Computed values

[PBEsol on r2SCAN+rVV10 geometries] freestanding (100)-oriented HfO2 thin film 6 cation layers thick, cut from the ferroelectric orthorhombic Pca2_1 phase, polar c axis, coverage of 2 NH3 per 25 Å² on each face (remark: not checked against measurements; it may have no barrier to the lower form; sensitive to the arrangement of H; only metastable): absolute electrostatic potential energy difference between the vacuum regions on either side of the slab = 0.00 eV